First-principles data

Within DFT-HSE06, the Al_Si defect (site 5 of 8) in GeSi4C2 in #8 (1 in 24) is found to have a density of electronic states g(E) within roughly 0.4 eV on either side of the Fermi level of 0.146 states/eV per atom.
The (0001) surface of BiAs3 in R-3m (3.7 Å film) was studied in DFT (LDA), where its E_vac − E_VBM equals 5.28 eV.
ordered In0.5Ga0.5B2As3 in #8 was studied in DFT-PBEsol (remark: doubtful: it relaxed to a cell whose proportions differ from the given one's by over 8%), where its longitudinal sound speed in the polycrystalline material equals 6.025 km/s, its vt (polycrystal) equals 3.635 km/s and its Debye characteristic temperature from elastic data equals 466.6 K.
the MnCo5 (110) surface in #123 (3.4 Å film) was studied in DFT-PBEsol, where its E_surf equals 2.95 J/m2.
Within DFT-HSE06, the (001) surface of VNiGe in P21/m (13.4 Å film) (remark: doubtful: it includes the strain energy of another functional's geometry) is found to have an E_surf of 3.22 J/m2.
Within DFT-r2SCAN, the C_O defect in MgSiO3 ilmenite (1 in 42) (remark: doubtful: the cell isn't fully relaxed) is found to have a total magnetic moment per cell of 2 Bohr magnetons and a largest atomic spin magnetic moment of 0.974 Bohr magnetons.
Within PET-OMAD-S+D3(BJ) (machine-learned potential), LiAgHgSnS3Te in P1 is found to have an atomic volume of 23.8 Å³ per atom.
The Al_Nb defect in HfNbTe4 in #164 (1 in 4) was studied in rVV10, where its density of electronic states g(E) within roughly 0.4 eV on either side of the Fermi level equals 0.453 states/eV per atom.
Ca2Sn3O8 in #12 was studied in BEEF-vdW, where its computed largest gap near EF equals 2.808 eV and its computed HOMO-LUMO gap equals 2.808 eV.
Within DFT-PBEsol, PbAl2ZrO6 in #164 is found to have a lowest zone-centre optic mode frequency (negative when imaginary) of 51.24 cm⁻¹.
the Ag2CdSiS4 (100) surface in #121 (5.5 Å film) was studied in DFT (LDA) (remark: doubtful: it includes the strain energy of another functional's geometry), where its E_surf equals 0.74 J/m2.
Within DFT-r2SCAN, the Mg_Cu defect in Ca2CuO3 in #71 (1 in 5) is found to have a substitutional energy of -2.68 eV.
ordered Sn0.5Ge0.5Pb3 in #111 was studied in PET-OMAD-S (machine-learned potential), where its ΔEf equals 0.24 eV/atom.
Within DFT-PBEsol, Fe2Al3 in #139 is found to have an atomic volume of 12.1 Å³ per atom.
Within SCAN+rVV10, the Cl_Br^× defect in Rb2MnCl5Br in #107 (36-atom cell) is found to have a total magnetic moment per cell of 12 Bohr magnetons and a largest atomic spin magnetic moment of 3.000 Bohr magnetons.
Within HSE12s, the Au_Ag defect in Sc3AgIn2 in #164 (1 in 6) is found to have a density of electronic states g(E) within roughly 0.4 eV on either side of the Fermi level of 0.537 states/eV per atom.
A neutral Ba interstitial in Ba2RuN2 in I4/mmm (25-atom cell) was studied in DFT-r2SCAN, where its greatest distance moved by any host atom equals 0.572 angstrom.
Within SevenNet-0 (machine-learned potential), the (001) surface of Ca2WO5 in C2 (10.7 Å film) is found to have an E_surf of 0.62 J/m2.
Lu3Te2SeH3 in #155 was studied in PET-OMAD-S (machine-learned potential), where its atomic volume equals 16.9 Å³ per atom.
Within DFT-PBEsol, the Sc3GaO (10-10) surface in #194 (15.8 Å film) is found to have a vacuum work function of 3.96 eV.
The V_Ga^× defect in BaGaGeH in #156 (36-atom cell) was studied in DFT (LDA), where its computed HOMO-LUMO gap equals 0.000 eV.
The Bi_Zr^× defect (4-fold site) in Zr6SnBi2 in #157 (27-atom cell, from the pure elements) was studied in DFT-HSE06 (remark: doubtful: it includes the strain energy of another functional's geometry), where its defect formation enthalpy ΔHf equals 2.51 eV.
the VNbO4 (010) surface in #60 (17.2 Å film) was studied in DFT-HSE06 (remark: doubtful: it includes the strain energy of another functional's geometry), where its E_surf equals 1.38 J/m2.
Within BLYP, Pd5PtB4 in #5 (remark: doubtful: it includes the strain energy of another functional's geometry) is found to have a ΔEf of -0.07 eV/atom.